First-principles data

At the PBEsol level, antipolar orthorhombic (Pbca) ZrO2 with Ba on 6.25% of the cation sites and compensating vacancies on 3.12% of the O sites (clamped to the polar phase's (001) plane at +2% biaxial strain, in its own lowest orientation, one quasi-random Zr30Ba2O62 cell) (remark: not checked against measurements) shows a pseudocubic short-axis length of 4.969 angstrom, an intermediate pseudo-cubic cell parameter of 5.150 angstrom and a length of the longest pseudocubic cell edge of 5.405 angstrom. At the rev-vdW-DF2 level, the band of the symmetric Ru-N stretch of NH2 bonded to two Ru (one mode per cell) at the reacting site after the step NH3 → NH2* + H* (NH3 dissociates at a bond to H) on pristine Ru(0001) slab (1.0 nm² supercell) (remark: not checked against measurements; the product may have lower forms) shows an out-of-plane IR intensity per cell of 0.4 km/mol.